First-principles data

Within BEEF-vdW, Pd3Al [#127] (remark: doubtful) is found to have an electronic DOS in a window of about ±0.4 eV centered on the Fermi energy of 0.557 states/eV per atom. Within HSE06 hybrid DFT, Y_{Te}^0 in Y5SnTe4 [#87] (supercell size: 30 atoms) is found to have an electronic DOS in a window of about ±0.4 eV centered on the Fermi energy of 0.411 states/eV per atom. Within HSE06 hybrid DFT, a two-dimensional (2D) nanosheet of GeTe is found to have a calculated max. energy gap near EF of 2.405 eV and a calculated HOMO-LUMO energy gap ΔEHL of 2.405 eV. Within DFT (PBEsol), ordered Ga0.5Al0.125In0.375As0.75Sb0.25 [#8] is found to have an alloy formation enthalpy from the Cmm2 parent compounds Ga2Al2As3Sb and Ga2In2As3Sb of 5.232 meV per atom. The (110) surface of Ti4Co5Ag [P4/mmm] (8.4 Å film) was studied in DFT (PBEsol), where its workfunction equals 4.4 eV. Within r²SCAN+rVV10, the (001) surface of CsVSe2 [C2/c] (5.3 Å film) is found to have an ionisation energy of 4.5 eV. Hf_{Zr} (next to 3 N) in Zr3CN [#160] (substituted fraction x = 1/21) was studied in DFT-LDA (remark: doubtful: it includes the strain energy of another functional's geometry), where its substitutional energy equals 0.0 eV. Within DFT (PBEsol), a neutral Sn vacancy in Y2Cu2GeSn [P3m1] (24-atom cell, from the pure elements) is found to have a formation energy of 3.1 eV. TaVMo2S6Se2 [#6] was studied in SOGGA11, where its electronic DOS in a window of about ±0.4 eV centered on the Fermi energy equals 0.393 states/eV per atom, its spin polarization around the Fermi energy equals -3.96 % and its maximum site-projected spin moment equals 0.481 μB. Within HSE06 hybrid DFT, a Ca2RhGeSn(010) slab [#12] (thickness t = 6.6 Å) (remark: doubtful: it includes the strain energy of another functional's geometry) is found to have a surface formation energy of 1.1 J/m². RhSb3S8 [R-3m] was studied in r²SCAN+D3(BJ), where its formation enthalpy equals -0.4 eV atom⁻¹. Within DFT (PBEsol), an Au2Ag8In(001) slab [#12] (thickness t = 18.7 Å) is found to have an electronic DOS in a window of about ±0.2 eV centered on the Fermi energy of 0.276 states/eV per atom. Bi_{Te} (site 1 of 4) in ordered In0.875Ga0.125Te0.5Se0.5 [#6] (substituted fraction x = 1/8) was studied in rVV10, where its substitutional energy equals 1.3 eV. Within HSE06 hybrid DFT, In2Ga4N5As [#143] is found to have a calculated max. energy gap near EF of 1.712 eV and a calculated HOMO-LUMO energy gap ΔEHL of 1.712 eV. Pt_{Ga}^0 in Sr3PtGa3Ge2 [#157] (supercell size: 27 atoms) was studied in r²SCAN+rVV10, where its electronic DOS in a window of about ±0.4 eV centered on the Fermi energy equals 0.412 states/eV per atom. Within r2SCAN meta-GGA, a neutral N vacancy (site 3 of 4) in In6GaAlN8 [P3m1] (32-atom cell, from the pure elements) is found to have a formation energy of 2.1 eV.